Computed values

intermetallic ScZrRu [Cmcm] by r2SCAN -> formation energy -0.5 eV per atom
intermetallic La<sub>5</sub>MnPb<sub>3</sub> [Pbcm] by r2SCAN -> formation energy -0.6 eV per atom
intermetallic Ti<sub>2</sub>Ta<sub>2</sub>Zn [Fmmm] by r2SCAN -> formation energy 0.0 eV per atom
Cu2Mg2(PO4)2(OH)2·5H2O [C2/c] by r²SCAN+U+rVV10 -> formation energy -1.7 eV per atom
magnesium ruthenium boride (MgRuB) [Fddd] by r2SCAN -> formation energy -0.3 eV per atom
yttrium ruthenium gallium carbide (Y<sub>2</sub>Ru<sub>2</sub>Ga<sub>2</sub>C) [C2/m] by r2SCAN -> formation energy -0.7 eV per atom
Cs4ZnP2 [R-3m] by r²SCAN+rVV10 -> formation energy -0.5 eV per atom
magnesium palladium gallium silicide (Mg<sub>3</sub>PdGa<sub>3</sub>Si<sub>2</sub>) [P-62m] by r2SCAN -> formation energy -0.3 eV per atom
cesium magnesium bismuth antimonide (Cs<sub>2</sub>Mg<sub>2</sub>BiSb) [P4mm] by r²SCAN+rVV10 -> formation energy -0.7 eV per atom
La3SiN [P4/mbm] by r²SCAN+rVV10 -> formation energy -1.0 eV per atom
Zn(C<sub>2</sub>NF<sub>3</sub>)<sub>2</sub>(AsF<sub>6</sub>)<sub>2</sub> [P2<sub>1</sub>/c] by r²SCAN+rVV10 -> formation energy -1.8 eV per atom
monoclinic RuNa3Cl7 [Cm] by r²SCAN+rVV10 -> formation energy -1.5 eV per atom
intermetallic YIn<sub>2</sub>Sn<sub>2</sub> [Cmcm] by r2SCAN -> formation energy -0.3 eV per atom
potassium manganese indium chloride (KMnIn<sub>2</sub>Cl<sub>5</sub>) [Cmc2<sub>1</sub>] by r²SCAN+U+rVV10 -> formation energy -1.4 eV per atom
cadmium zinc sulfide (CdZnS<sub>2</sub>) [Pmc2<sub>1</sub>] by r2SCAN -> formation energy -0.9 eV per atom
intermetallic Y<sub>5</sub>Ru<sub>2</sub>Pt [I4/mcm] by r2SCAN -> formation energy -0.6 eV per atom
cesium tantalum tungsten oxide (CsTaWO<sub>6</sub>) [Imma] by r2SCAN -> formation energy -2.7 eV per atom
yttrium platinum antimonide (YPt<sub>6</sub>Sb) [P4/mmm] by r2SCAN -> formation energy -0.6 eV per atom
goosecreekite (CaAl<sub>2</sub>Si<sub>6</sub>O<sub>16</sub>·5H<sub>2</sub>O) by r2SCAN -> formation energy -2.4 eV per atom
IrPtZn2 [P4/mmm] by r2SCAN -> formation energy -0.4 eV per atom
MgSnN [C2/m] by r²SCAN+rVV10 -> formation energy -0.5 eV per atom
MgPd14Pt [P4/mmm] by r2SCAN -> formation energy -0.1 eV per atom
intermetallic Y<sub>3</sub>Mg<sub>2</sub>Ga [P-3m1] by r2SCAN -> formation energy -0.3 eV per atom
Cm(CO3)2 [Cc] by r2SCAN -> formation energy -2.0 eV per atom